Simulation summary

Compound	Symmetry	System	Method	Remark	Principal value of A(⁶⁹Ga) closest to zero [MHz]	Middle principal value of A(⁶⁹Ga) by magnitude [MHz]	Largest-magnitude principal value of the ⁶⁹Ga hyperfine tensor [MHz]
GaN	-	aluminum–vacancy complex (Al_Ga–V_Ga), charge -2, spin 1/2, about C1 symmetry, nucleus: Ga with 4 N at 1.92 to 1.95 Å, 1.93 Å from the atom with the most spin	HSE	the isotropic part lacks core polarization	-90.6	-98.5	-102
InGaZnO4	No. 10	hafnium–oxygen complex (Hf_In–O_i), Ga and Zn ordered in rows, charge 0, spin 1/2, on the In site with 6 O at a mean 2.19 Å, about Cs symmetry, nucleus: Ga with 5 O at 1.87 to 2.16 Å, 4.45 Å from the atom with the most spin, mean of 2 alike	HSE	this charge is never the stable one; the isotropic part lacks core polarization	-1.57	-2.13	-2.23